| formula | functional | remark | result |
|---|---|---|---|
| gas-phase conversion of IrClF5 to IrCl2F4 via protonolysis by HCl with release of HF | r2SCAN-D4//ωB97X-D3(BJ) | the same calculation in ωB97M-V missed its lab check on transition metals' reaction enthalpies; strong spin-orbit coupling is left out | 298 K reaction enthalpy -30.0 kJ mol⁻¹ |
| gas-phase conversion of Hf(OH)I3 to Hf(OH)2I2 via protonolysis by H2O with release of HI | ωB97M-V//ωB97X-D3(BJ) | this method missed its lab check on transition metals' reaction enthalpies | 298 K reaction enthalpy -3.5 kJ mol⁻¹; free enthalpy of reaction ΔrG at 100 °C and 1 bar -8.6 kJ mol⁻¹; free enthalpy of reaction ΔrG at 200 °C and 1 bar -10.7 kJ mol⁻¹; free enthalpy of reaction ΔrG at 300 °C and 1 bar -13.1 kJ mol⁻¹; free enthalpy of reaction ΔrG at 400 °C and 1 bar -15.8 kJ mol⁻¹ |
| gas-phase ligand-exchange reaction PtHF5 + BH3 → PtH2F4 + BH2F | r2SCAN-D4//ωB97X-D3(BJ) | not checked against measurements; a species has a lower, rearranged form; strong spin-orbit coupling is left out | 298 K reaction enthalpy -500.7 kJ mol⁻¹ |
| gas-phase conversion of InCl3 to InBrCl2 via protonolysis by HBr with release of HCl | PBE0-D3(BJ)//ωB97X-D3(BJ) | - | 298 K reaction enthalpy -20.0 kJ mol⁻¹ |
| gas-phase ligand-exchange reaction ReCl5 + SiH2Cl2 → ReHCl4 + SiHCl3 | CCSD(T)//ωB97X-D3(BJ) | not checked against measurements; strong spin-orbit coupling is left out | 298 K reaction enthalpy -32.1 kJ mol⁻¹ |
| gas-phase oxidative addition of Si2H6 to IrH(PF3)3 to form IrH(SiH3)2(PF3)3 | r2SCAN-D4//ωB97X-D3(BJ) | the same calculation in ωB97M-V missed its lab check on transition metals' reaction enthalpies | 298 K reaction enthalpy -186.6 kJ mol⁻¹ |
| the gas-phase protolysis NiCl2 + HN(CH3)2 → Ni(N(CH3)2)Cl + HCl | PBE0-D3(BJ)//ωB97X-D3(BJ) | the same calculation in ωB97M-V missed its lab check on transition metals' reaction enthalpies | 298 K reaction enthalpy 51.9 kJ mol⁻¹ |
| protolysis of Sc(N(CH3)2)3 by HCOOH in the gas phase, giving Sc(N(CH3)2)2(HCOO) and HN(CH3)2 | PBE0-D3(BJ)//ωB97X-D3(BJ) | the same calculation in ωB97M-V missed its lab check on transition metals' reaction enthalpies | 298 K reaction enthalpy -156.7 kJ mol⁻¹ |